Calculated properties

| Compound | System | Functional | Remark | ΔEel(separated reactants → product complex) [kJ mol⁻¹] |
|---|---|---|---|---|
| reaction of Si(NHSiH₃)₂(NH₂)-NH₂ (Si3N4 cluster model) with two HF in water to break the Si–N bond | 1 M pre-complexed etchant, +3 explicit H2O, associative route | ωB97M-V/SMD//B3LYP-D4 | this method missed its lab check | -187.0 |
| reaction of NH₂OH, via its O atom, with the Ta₂O₅ cluster model TaO(OH)₂-OTaO(OH)₂ that breaks the Ta–O bond in aqueous solution | 3 additional explicit water molecules, 1 M etchant, pathway in which the metal first binds the incoming group | ωB97M-V/SMD//B3LYP-D4 | this method missed its lab check; includes the metal's uptake of water; the metal may hold too few waters; forms with a further bridge, which can be much lower, were left out | -134.4 |
| splitting of the silicon model compound SiH₂(SiH₃)-SiH₃ at the Si-Si bond by the HF₂⁻ anion in water | etchant at 1 mol/L, no additional explicit waters, associative path | ωB97M-V/SMD//B3LYP-D4 | this method missed its lab check; with so few waters the separated reactants lie too high, so the etchant seems too reactive | -121.0 |
| aqueous cleavage of the Si-Si bond of Si(OH)₂-Si on an edge of a ten-atom silicon cage capped with H, as on a (100) face (a cluster model of silicon), by F⁻ with NH₄⁺ | 1 M pre-complexed etchant, +3 explicit H2O, associative route | ωB97M-V/SMD//B3LYP-D4 | this method missed its lab check | -131.6 |
| W–O bond scission in aqueous WO₂(OH)-OWO₂OH, a molecular model of WO₃, by H2O with the aid of NH₃ | 1 M etchant, +3 explicit H2O, hydrolytic cleavage | ωB97M-V/SMD//B3LYP-D4 | this method missed its lab check; includes the metal's uptake of water; the metal may hold too few waters; forms with a further bridge, which can be much lower, were left out | -140.9 |
| the aqueous cleavage of the Si-N bond of Si(NHSiH3)2(NH2)-NHSiH3 (a cluster model of silicon nitride) by two HF | 3 further explicit waters, etchant at 1 mol/L, its parts already together, associative path | ωB97M-V/SMD//B3LYP-D4 | this method missed its lab check | -180.1 |
| OH⁻-mediated Si–Ge bond scission in the SiGe model cluster Si(GeH₃)(OH)₂-GeH₃ in water | associative pathway, 2 additional explicit waters, etchant concentration 1 mol/L | ωB97M-V/SMD//B3LYP-D4 | this method missed its lab check | -170.0 |
| HF-mediated Si–O bond scission in the SiO₂ model cluster SiF₃-OSiH₃ in water | associative pathway, 2 additional explicit waters, etchant concentration 1 mol/L | ωB97M-V/SMD//B3LYP-D4 | this method missed its lab check | -60.2 |
| aqueous cleavage of the Si-H bond of Si(CH3)3-H (a cluster model of hydrogen-rich SiC or SiCO) by F⁻ | associative pathway, 3 additional explicit waters, etchant concentration 1 mol/L | ωB97M-V/SMD//B3LYP-D4 | this method missed its lab check | -19.0 |
| hydrolysis of the In–As bond in the InAs cluster model InCl₂(H₂O)-AsH₂ by H2O in aqueous solution | model with 3 extra explicit waters, bond hydrolysis in pure water | ωB97M-V/SMD//B3LYP-D4 | this method missed its lab check; includes the metal's uptake of water; the metal may hold too few waters | 0.6 |
| H₃PO₄-mediated Ge–O cleavage of Ge(OH)₃-OSiH₃ in water (cluster model for the oxide of SiGe) | associative pathway, 2 additional explicit waters, etchant concentration 1 mol/L | ωB97M-V/SMD//B3LYP-D4 | this method missed its lab check | -45.5 |